DFT results

NaLi13Cu7Sn7 [#160] by r2SCAN+rVV10 → formation enthalpy -0.30 eV per atom
Hf3ZrN4 [#221] by DFT (r2SCAN) → formation enthalpy -1.89 eV per atom
ThNiIrGa2 [#129] by DFT (r2SCAN) → formation enthalpy -0.74 eV per atom
niobium(IV) telluride [#167] by r2SCAN+D4 → formation enthalpy -0.50 eV per atom
Sc7Ti3B12N3Cl [P3m1] by DFT (r2SCAN) → formation enthalpy -1.30 eV per atom
HfCu2Si2 [#139] by DFT (r2SCAN) → formation enthalpy -0.40 eV per atom
ScCu4P2 [#136] by DFT (r2SCAN) → formation enthalpy -0.54 eV per atom
Ti3V2O9 [#15] by hybrid DFT (HSE06) → formation enthalpy -3.03 eV per atom
Sr13YCu27PdO28 [#1] by B3LYP → formation enthalpy -1.64 eV per atom
diamond cubic elemental silicon by r2SCAN+rVV10 → formation enthalpy 0.00 eV per atom
Ba7Sr16MgFe16N32 [#6] by DFT (r2SCAN) → formation enthalpy -0.65 eV per atom
Bi12PdTa3O27F [#1] by hybrid DFT (HSE06) → formation enthalpy -1.55 eV per atom